optB88-vdW//rev-vdW-DF2 predicts that the reaction Ru(CH2CHCHCH2)(PhEt)(g) → Ru(s) + 8 C(s) + 4 CH4(g) (PhEt: ethylbenzene) (remark: this method missed its lab check, putting depositions too far uphill) has a ΔE_el for the reaction of -5.32 eV, a reaction free energy ΔG(T = 200 °C, p_i = 1 bar for each gas) of -7.23 eV, a reaction free energy ΔG(T = 300 °C, p_i = 1 bar for each gas) of -7.58 eV and a reaction free energy ΔG(T = 400 °C, p_i = 1 bar for each gas) of -7.91 eV. optB88-vdW//rev-vdW-DF2 gives the reaction Co(CO)3(NO)(g) + 9/4 SiH3Cl(g) → CoSi2(s) + 1/4 SiCl2(g) + 3 CO(g) + 7/4 HCl(g) + NH3(g) + H2O(g) (remark: this method missed its lab check, putting depositions too far uphill) a ΔE_el for the reaction of -0.10 eV, a reaction free energy ΔG(T = 200 °C, p_i = 1 bar for each gas) of -2.19 eV, a reaction free energy ΔG(T = 300 °C, p_i = 1 bar for each gas) of -2.66 eV and a reaction free energy ΔG(T = 400 °C, p_i = 1 bar for each gas) of -3.12 eV. r2SCAN+rVV10//rev-vdW-DF2 gives the reaction Mo(N(CH3)2)4(g) + 2/3 Si3H8(g) → MoSi2(s) + 4 HN(CH3)2(g) + 2/3 H2(g) (remark: this method missed its lab check, putting depositions too far uphill) a ΔE_el for the reaction of -3.75 eV, a reaction free energy ΔG(T = 200 °C, p_i = 1 bar for each gas) of -5.29 eV, a reaction free energy ΔG(T = 300 °C, p_i = 1 bar for each gas) of -5.66 eV and a reaction free energy ΔG(T = 400 °C, p_i = 1 bar for each gas) of -6.02 eV. optB88-vdW//rev-vdW-DF2 gives the reaction 3 Ir(CH2CHCH2)(CO)3(g) + 15 SiH2I2(g) → Ir3Si5(s) + 10 SiHI3(g) + 3 CH3CHCH2(g) + 9 CO(g) + 17/2 H2(g) (remark: this method missed its lab check, putting depositions too far uphill) a ΔE_el for the reaction of -1.40 eV, a reaction free energy ΔG(T = 200 °C, p_i = 1 bar for each gas) of -8.87 eV, a reaction free energy ΔG(T = 300 °C, p_i = 1 bar for each gas) of -10.31 eV and a reaction free energy ΔG(T = 400 °C, p_i = 1 bar for each gas) of -11.76 eV. r2SCAN+rVV10//rev-vdW-DF2 gives the reaction 6 Mo(s) + Si2H6(g) → 2 Mo3Si(s) + 3 H2(g) (remark: not checked against measurements) a ΔE_el for the reaction of -3.22 eV, a reaction free energy ΔG(T = 200 °C, p_i = 1 bar for each gas) of -4.17 eV, a reaction free energy ΔG(T = 300 °C, p_i = 1 bar for each gas) of -4.35 eV and a reaction free energy ΔG(T = 400 °C, p_i = 1 bar for each gas) of -4.53 eV. rev-vdW-DF2 gives the reaction 9/2 Mo(s) + N2O(g) → 2 Mo2N(s) + 1/2 MoO2(s) (remark: not checked against measurements) a ΔE_el for the reaction of -5.69 eV, a reaction free energy ΔG(T = 200 °C, p_i = 1 bar for each gas) of -4.91 eV, a reaction free energy ΔG(T = 300 °C, p_i = 1 bar for each gas) of -4.74 eV and a reaction free energy ΔG(T = 400 °C, p_i = 1 bar for each gas) of -4.58 eV. RPBE//rev-vdW-DF2 predicts that the reaction Ir(acac)(CO)2(g) + 3 (CH3)2NNH2(g) → Ir(s) + 3 CH3NCH2(g) + 3 HCN(g) + 4 CO(g) + 13/2 H2(g) (acac: acetylacetonate) (remark: this method missed its lab check, putting depositions too far uphill) has a ΔE_el for the reaction of 8.32 eV, a reaction free energy ΔG(T = 200 °C, p_i = 1 bar for each gas) of -2.30 eV, a reaction free energy ΔG(T = 300 °C, p_i = 1 bar for each gas) of -4.09 eV and a reaction free energy ΔG(T = 400 °C, p_i = 1 bar for each gas) of -5.90 eV. optB88-vdW//rev-vdW-DF2 predicts that the reaction Rh(CH2CHCHCH2)Cp(g) + 9 NH3(g) → Rh(s) + 9 HCN(g) + 29/2 H2(g) (remark: this method missed its lab check, putting depositions too far uphill) has a ΔE_el for the reaction of 16.97 eV, a reaction free energy ΔG(T = 200 °C, p_i = 1 bar for each gas) of 5.05 eV, a reaction free energy ΔG(T = 300 °C, p_i = 1 bar for each gas) of 3.25 eV and a reaction free energy ΔG(T = 400 °C, p_i = 1 bar for each gas) of 1.41 eV.